Calculated properties

Crystal	Space group	Case	Method	Remark	Result
hydroxylated monoclinic ZrO2 (-111) facet with 4.5 μ-OH groups per nm²	-	C atom (in C2F3O2; bonded to 3 F and C) of reacted CF3COOH (split into C2F3O2 (on Zr) and H (on O)), adsorbed at a surface density of 0.75 × 10¹⁴ per cm²	r2SCAN+rVV10	other products may be lower	shortest bond length C-F 1.32 Å; longest bond length C-F 1.38 Å; bond length C-C 1.55 Å; height above the adsorbate-free surface's top heavy atom 1.8 Å
O vacancy in low-density a-InGaZnO4 (density 5.24 g/cm³)	-	realization no. 7 of the 168-atom cell, electron chemical potential at the CBM, atomic reference ½O2	DFT-HSE06	a learned potential made the glass; not checked against measurements	formation energy at the most stable site (charge +2) 2.49 eV; formation energy at the most stable site (charge 0) 2.15 eV
the reaction CH3CH* → CH3C* + H* on Si-terminated CoSi2(111)	-	-	harmonic transition-state theory on RPBE//rev-vdW-DF2	-	log10 of the forward rate constant in s⁻¹ (200 °C) 0.6; log10 of the forward rate constant in s⁻¹ (300 °C) 2.9; log10 of the forward rate constant in s⁻¹ (400 °C) 4.5; log10 of the backward rate constant in s⁻¹ (300 °C, per site at unit coverages) 6.8
substitutional P on one Se site with an adjacent Se vacancy on the opposite side of free-standing monolayer 2H-WSe2	-	-	DFT-HSE06	-	most stable charge with Fermi level in mid gap -1 e; highest stable charge 1 e; lowest stable charge -1 e
Al(N(CH3)2)2Cl adsorbed on Al/Co-terminated CoAl(110)	-	-	r2SCAN+rVV10//rev-vdW-DF2	the same calculation in rev-vdW-DF2 missed its lab check; the slab's lower magnetic state isn't used	adsorption energy (negative if bound) -2.70 eV; formation energy (against Al(s), CH4(g), NH3(g), HCl(g) and H2(g)) -0.06 eV
gas-phase electron-impact dissociative ionization e + PtF4 → PtF3⁺ + F + 2e	-	-	CCSD(T)//ωB97X-D3(BJ)	not checked against measurements; a ground state's spin is unsure	thermochemical threshold energy at 0 K 14.62 eV
non-crystalline Si3N4 with 4.3 surface NH2 and 4.3 surface NH per square nanometer	-	reaction [C4H10O3Si]H* + Hf(NMe2)4 → [C4H10O3Si]Hf(NMe2)3* + HNMe2 (Hf(NMe2)4 = tetrakis(dimethylamido)hafnium) at a full inhibitor layer of butyltrihydroxysilane (bound by Si(nBu)(OH)3 + NH2* → SiC4H11O3* + NH3; 3.4 per nm²), less one molecule per cell,, 1.16 nm² slab cell, gas phase at 10 Pa	transition-state theory on ωB97M-V//r2SCAN+rVV10	not checked against measurements; its edge-sharing tetrahedra may be unusually reactive; one patch of a glass that a learned potential made; the reference layer relaxed to a lower form; the separated products may be too high; the slab has a lower form; with estimated vibrations	log10 of the rate constant of desorption of the gaseous product in s⁻¹ (250 °C) 12.7
the gas-phase reaction Sb(NEtMe)3 + NH3 → Sb(NH2)(NEtMe)2 + HNEtMe	-	-	PBE0-D3(BJ)	not checked against measurements; the barrier from the reactants' complex may be much higher	activation enthalpy at 298 K (one step, from separated reactants) 65.4 kJ/mol; activation entropy at 298 K and 1 bar (one step, from separated reactants) -165 J/(mol K)
reaction Ru(hfac)2(CO)2* → Ru(CF3C(O)CC(CF3)O)(hfac)(CO)2* + H* on Ru(0001)	-	hfac: hexafluoroacetylacetonate	RPBE//rev-vdW-DF2	this method puts whole depositions too far uphill	reaction energy (each species adsorbed separately) -0.66 eV
wurtzite-type AlN with magnesium substituted on 4.17% and vanadium on 2.08% of the cation sites	-	zero external stress, single Al45Mg2VN48 SQS cell, concerted ferroelectric switching via layered hexagonal geometry	r2SCAN+rVV10	-	mean travel of the anions relative to the cations 1.172 Å; effective charge of an anion over its travel -2.98 e
one Pd atom on a perfect InSe monolayer without a substrate	-	at the first-order saddle point of the penetration path	r2SCAN+rVV10	-	deformation energy of the sheet 0.45 eV
tantalum (Ta)	Im-3m	impurity-diffusion jump of one aluminum atom into a neighboring tantalum vacancy, hop length 2.86 Å, hop vector (0.5, 0.5, 0.5) in units of the lattice vectors a, b, c	RPBE + a wind-force scattering model	the same calculation in r2SCAN missed its lab check; its sign is often wrong in transition metals	electron-wind coefficient K, the wind's effective charge times the resistivity (negative if pushed along the electron flow) (current along the jump) 74 μΩ cm
tetragonal (P42/nmc) HfO2 with Gd on 6.25% of the cation sites and compensating vacancies on 1.56% of the O sites	-	clamped to the polar phase's (001) plane at +3% biaxial strain, in its own lowest orientation, one quasi-random Hf30Gd2O63 cell	DFT-PBEsol	the same calculation in r2SCAN+rVV10 missed its lab check; the tetragonal cell is distorted, and is tetragonal only on average	mean static permittivity (at fixed strain) 28.3; static permittivity normal to the film (at fixed strain, with its fourfold axis in the film's plane) 28.3; lowest principal static permittivity (at fixed strain) 18.2; middle principal static permittivity (at fixed strain) 28.0; highest principal static permittivity (at fixed strain) 38.6
gaseous Al(N(CH3)2)2(CH3)	-	10 Pa in 100 Pa of N2	unimolecular rate theory on ωB97M(2)//PBE0-D3(BJ)	the same calculation in ωB97M-V missed its lab check on main-group rates	log10 of the total one-step unimolecular decomposition rate in s⁻¹ (100 °C) -12.5; log10 of the total one-step unimolecular decomposition rate in s⁻¹ (200 °C) -7.1; log10 of the total one-step unimolecular decomposition rate in s⁻¹ (300 °C) -3.5; log10 of the total one-step unimolecular decomposition rate in s⁻¹ (400 °C) -1.1; temperature at which the total one-step unimolecular decomposition rate reaches 0.01 s⁻¹ 360 °C
the gas-phase dissociation ZrCl2(OEt)⁺ → ZrCl2⁺ + OEt	-	-	ωB97M-V//ωB97X-D3(BJ)	not checked against measurements; a structure keeps a stray imaginary mode	dissociation energy at 0 K 5.35 eV
Nb adatom on free-standing 1L 1H-WS2 with a V_W + 3V_S defect complex of adjacent sites, cut from the upper face	-	-	RPBE on r2SCAN+rVV10 geometries	the same calculation in r2SCAN+rVV10 missed its lab check	binding energy (at its deepest site, against the free atom, positive if bound) 8.33 eV; energy relative to the free atom (at the transition state for passing through) -7.48 eV; energy relative to an adatom on the pristine sheet (at its deepest site) -6.73 eV; energy relative to an adatom on the pristine sheet (at the transition state for passing through) -5.88 eV
aqueous conversion of [FeCl(OH)(H2O)4] (octahedral, quintet) to [FeCl(OH)(H2O)2] (tetrahedral, quintet)	-	liquid water as the balancing species	PBE0-D3(BJ)/SMD//B3LYP-D4 with no outer waters	not checked against measurements	standard Gibbs energy change at 25 °C -17.5 kJ/mol
copper dialuminide (CuAl2)	I4/mcm	C atoms randomly occupying interstitial sites, concentration of 11.9 per 100 host sites	r2SCAN on PBEsol geometries	-	rough share of the projected density of states at the Fermi level (on Cu) 53 %; rough share of the projected density of states at the Fermi level (on Al) 35 %; rough share of the projected density of states at the Fermi level (on C) 12 %
IrAl	Pm-3m	Co incorporated on the Al sublattice	RPBE	-	local magnetic moment of the Co defect atom along the cell's 1.77 μB
C11b MoSi2(110)/C11b MoSi2(110) interface containing 7.1 × 10¹⁴ Cl atoms/cm²	-	stacking from bottom to top, close-packed rows parallel	DFT-r2SCAN	this method missed its lab check; an idealized interface	work of separation (at the weakest cut) 0.55 J/m²
reaction Rh(acac)3* + H* → Rh(acac)2* + Hacac* on Si-terminated MnP-type RhSi(011) (axes b < a < c)	-	Hacac: acetylacetone (enol), acac: acetylacetonate	harmonic transition-state theory on RPBE//rev-vdW-DF2	the path may rise further; only an estimate, as no saddle converged	log10 of the forward rate constant in s⁻¹ (200 °C, per site at unit coverages) 3.7; log10 of the forward rate constant in s⁻¹ (300 °C, per site at unit coverages) 5.6; log10 of the forward rate constant in s⁻¹ (400 °C, per site at unit coverages) 6.9; log10 of the backward rate constant in s⁻¹ (300 °C, per site at unit coverages) -18.2
three-step thermal ALD of Rh on the Rh(111) surface with sequential Rh(CH2CHCH2)3, O2 and CH3OH exposures	-	doses: 10 Pa for 2 s then 100 Pa for 10 s then 100 Pa for 10 s, with 5 s purges	a mean-field microkinetic model on rev-vdW-DF2 (worse than guessing on published processes)	this model missed its lab check; depends on steps whose barriers are unknown; the model has no sink for the precursor's carbon, so any that stays limits growth; rests on which adsorbates are assumed to crowd each other; the precursor may go on decomposing, so the real window may end far lower; the film may be impure	lowest temperature of the ALD window (scanned from 50 to 400 °C) 150 °C
CH3CH2OH adsorbed on the Cu(111) surface	-	-	optB88-vdW//rev-vdW-DF2	the same calculation in rev-vdW-DF2 missed its lab check	adsorption energy (negative if bound) -0.55 eV; formation energy (against CH4(g), H2O(g) and H2(g)) 1.09 eV
gas-phase dissociative ionization e⁻ + SnH2(NHMe2) → SnH2⁺ (as loosely held pieces) + HNMe2 + 2 e⁻	-	-	ωB97M-V//ωB97X-D3(BJ)	not checked against measurements	thermochemical threshold energy at 0 K 8.74 eV
gallium zinc oxide (amorphous, 5 Ga per 1 Zn)	-	O atom (bonded to 2 Ga and 1 Zn; 2.48 Å from the defect) at interstitial H (charge -1; as a hydroxyl; nearest metals Ga at 2.3 Å, Ga at 2.4 Å, Ga at 2.4 Å, Ga at 2.9 Å and Ga at 3.0 Å)	HSE06 on r2SCAN geometries	such values missed their lab check; a learned potential made the glass; metals trap two of the electrons, and in HSE06 such forms are almost never as stable as charge +1	quadrupole coupling C_Q of ¹⁷O 5.30 MHz
EtCpH adsorbed on Ni-terminated δ-Ni2Si(100) (axes b < a < c)	-	EtCpH: 1-ethylcyclopentadiene	RPBE//rev-vdW-DF2	the same calculation in rev-vdW-DF2 missed its lab check on binding energies	harmonic free energy of adsorption at 10 Pa (200 °C) 0.70 eV; harmonic free energy of adsorption at 10 Pa (300 °C) 0.99 eV; harmonic free energy of adsorption at 10 Pa (400 °C) 1.28 eV
SrGe2	P-3m1	r2SCAN structure	LAK	-	ballistic conductance per area (across the (0001) plane) 0.0369 ×10¹⁵ S/m²; ballistic conductance per area (across the (10-10) plane) 0.0651 ×10¹⁵ S/m²; ballistic conductance per area (across the (11-20) plane) 0.0652 ×10¹⁵ S/m²; ballistic conductance per area (across the (10-11) plane) 0.0565 ×10¹⁵ S/m²
O vacancy near the SiO2/GaN interface, polar faces of GaN	-	a-SiO2/GaN(000-1) N-face, interface 2, 2.7 Å into the a-SiO2, site bonded to 2 Si, EF = E_VBM(GaN), O2 molecule reference	DFT-HSE06	one site in one model; not converged with the cell's size; not checked against measurements	formation energy (charge +2) -0.79 eV
protonolysis reaction RhCl(PF3)2(g) + HCOOH(g) → Rh(HCOO)(PF3)2(g) + HCl(g)	-	-	ωB97M-V//ωB97X-D3(BJ)	-	Eckart tunneling factor at the highest transition state (100 °C) 1; Eckart tunneling factor at the highest transition state (200 °C) 1; Eckart tunneling factor at the highest transition state (300 °C) 1; Eckart tunneling factor at the highest transition state (400 °C) 1
gaseous LaCl2(OiPr)	-	name: dichloro(isopropoxo)lanthanum	binary-encounter-Bethe (BEB) theory on Hartree-Fock orbitals with an ωB97M-V threshold	not checked against measurements; Hartree-Fock's electronic state may differ from DFT's	total electron-impact ionization cross section at 10 eV 0.00419 Å²; total electron-impact ionization cross section at 12 eV 0.362 Å²; total electron-impact ionization cross section at 15 eV 2.78 Å²; total electron-impact ionization cross section at 20 eV 7.43 Å²; total electron-impact ionization cross section at 30 eV 13.7 Å²; total electron-impact ionization cross section at 50 eV 19.2 Å²
Si(100)-(2×1), with one H on each dimer atom	-	one impact of a neutral 50 eV Ar atom, incident along the normal, on a line that passes 1.92 Å from Si 1.2 Å below the top and 0.14 Å from Si 2.5 Å below the top, slab at 0 K, depths below the host's highest atom, negative above it	r2SCAN molecular dynamics	one trajectory, not a mean	distance from the projectile to its nearest atom (at 0.8 fs) 3.02 Å; distance from the projectile to its nearest atom (at 5 fs) 2.80 Å; distance from the projectile to its nearest atom (at 9.2 fs) 2.74 Å; distance from the projectile to its nearest atom (at 13.4 fs) 2.77 Å; distance from the projectile to its nearest atom (at 17.7 fs) 2.36 Å; distance from the projectile to its nearest atom (at 22.1 fs) 1.95 Å
reaction Co(tmeda)Cl2* + SiI3* → Co(tmeda)Cl* + SiClI3* on Co/Si-terminated CoSi(100)	-	tmeda: tetramethylethylenediamine	rev-vdW-DF2	this method missed its lab check; close to its periodic image, so may depend on the cell's size; the barrier may be too low, as DFT didn't follow the whole path; the barrier may be far too high, as the path may not begin at the reactant's lowest pose	activation barrier from the separately adsorbed reactants 1.88 eV